Computed values

At the HSE06 level, P42/nmc-phase Hf$_{0.25}$Zr$_{0.75}$O$_2$ whose cation sites are 6.25% Al and whose O sites are 1.56% vacant, the vacancies compensating the dopant (relaxed lattice parameters and positions (zero stress), one Zr$_{23}$Hf$_7$Al$_2$O$_{63}$ SQS, no configurational averaging) (remark: the same calculation in r2SCAN+rVV10 missed its lab check; the cell is held, and may deform if free) shows an average low-frequency dielectric constant at constant strain of 51.2, a lowest principal static κ at fixed strain of 18.9, a median principal value of the static relative permittivity tensor, constant strain of 47.7 and a maximum principal value of the clamped static dielectric tensor (constant strain) of 87.0.
At the PBEsol on HSE06 geometries level, copper on the hafnium site in hafnon (HfSiO$_4$) (charge -2, spin 1/2, about C2v symmetry, nucleus: Si with 4 O at 1.62 to 1.64 Å, 3.51 Å from the atom with the most spin, mean of 2 alike) (remark: the isotropic part lacks core polarization) shows a ²⁹Si a$_{iso}$ of -10.9 MHz and an axial component b of the ²⁹Si hyperfine tensor (A∥ = a + 2b) of -1.55 MHz.
At the ωB97X-D3(BJ) level, the gas-phase abstraction Al(CH3CH(CH3)O)(CH3)2 + O → Al(CH3CH(CH2)O)(CH3)2 + OH shows a ΔS of reaction at 1 bar and 298 K of 22.9 J/(mol K) and a zero-point energy difference (products minus reactants) of -16.9 kJ mol⁻¹.
According to rev-vdW-DF2, the NiSi(010) slab with one H atom substituted at the Si site 5.0 Å below its Ni/Si-terminated surface (axis setting b < a < c, H sits beside the vacancy centre, formation of the vacancy included) has a z(H) − z(top atoms of clean surface) of -5.06 Å, a H off-centering distance of 0.94 Å, a shortest H–Ni distance of 1.66 Å, a partial charge on H from Bader analysis of -0.20 e and a max. host atom displacement of 0.17 Å.
At the optB88-vdW//rev-vdW-DF2 level, the reaction Co(tmeda)Cl2* → Co(tmeda)Cl* + Cl* on Si-terminated CoSi2(111) precovered with 6.1 I per nm² (1.49 nm² cell, tmeda: tetramethylethylenediamine) (remark: the same calculation in rev-vdW-DF2 missed its lab check on clean surfaces' barriers; the layer rearranges into a higher form than its reference, and a lower one may exist; the search may have missed a lower arrangement of the layer; any barrier to entering the layer is left out; no saddle, and the path may rise further) shows an E$_a$,app along the proposed path (gas-phase reactant as reference) of 0.30 eV.
According to HSE06 ΔSCF on r2SCAN+rVV10 geometries, an O atom (in a molecule with no bond to the surface; bonded to H and S; donating an H bond to O) of intact adsorbed MeSO3H on (OH + H)/Si(100)-(2×1) (one pair per dimer, all OH on one side of the row) (adsorbed at a surface density of 0.85 × 10¹⁴ per cm²) (remark: its lab check passed, but had no case like this; the surface is metastable, as it has a lower form; at best metastable, as a reacted form is lower) has an O 1s core ionization energy (relative to the vacuum level of the surface with no adsorbate, calibrated using one experimental peak) of 538.20 eV.
According to r²SCAN, a Zn atom (bonded to 4 O; 3.36 Å from the defect) at an O vacancy with one H 2.1 Å away (charge -1; as H on metal; the missing O was bonded to 2 Ga and 1 Zn; the metals nearest to the vacant site are Ga at 1.6 Å, Zn at 1.9 Å, Ga at 1.9 Å, Ga at 2.7 Å and Zn at 3.4 Å) in In-Ga-Zn oxide (amorphous, 2:1:1 metal atomic ratio) (remark: such values missed their lab check; a learned potential made the glass; it may ionize in a larger cell; metals trap two of the electrons, and in HSE06 such forms are almost never as stable as charge +1) has a C_Q(⁶⁷Zn) of -7.6 MHz and a quadrupolar asymmetry parameter η$_Q$ of 0.42.
At the PBEsol + non-self-consistent spin-orbit coupling on rescaled r2SCAN geometries level, a free-standing 1.09 nm thick (112) film of NbP [I41md] (10 atomic layers, unlike faces with the top one Nb-terminated, with 3.4 O atoms/nm² adsorbed in an ordered layer on the top face, 300 K, current along [11-1]) (remark: not checked against measurements; for the clean film: functionals differ widely on its moments) shows a ballistic conductance normalized to the clean-film value in the same crystallographic direction of 0.981.